DFT results

[one-shot HSE06 on r2SCAN+rVV10 orbitals and geometries] unsupported 6-cation-layer (010) slab cleaved from ferroelectric o-HfO2 (Pca21), polarization axis c, -1.5% applied biaxial strain, adsorbate-free (remark: this method missed its lab check; the k-mesh can miss a band edge): bulk-referenced ionization potential (average of the two surfaces) = 8.80 eV
[r2SCAN+rVV10] unsupported 6-cation-layer (100) slab cleaved from ferroelectric o-Hf0.5Zr0.5O2 (Pca21), [001] polar axis, Hf and Zr on alternating atomic planes, HCl adsorbed on both surfaces at 1 per 26 Å² each (remark: the same calculation in HSE06 missed its lab check; sensitive to the arrangement of H; the k-mesh can miss a band edge): E_vac − E_VBM(bulk) at the positive polar surface = 8.33 eV, ionisation potential from the bulk valence band maximum at the negatively polarised face = 8.56 eV
[r2SCAN+rVV10] antipolar o-ZrO2 (201) film (Pbca, freestanding, 8 cation layers thick), indexed with a = 10.1 Å, b = 5.3 Å, c = 5.1 Å, coverage of 3 H2O per 75 Å² on each surface (remark: not checked against measurements; sensitive to the arrangement of H; the k-mesh can miss a band edge): average ionization potential of the two surfaces = 6.71 eV, electron affinity referenced to the mean vacuum level of the two surfaces = 2.41 eV, calculated bandgap (counting any surface states) = 4.30 eV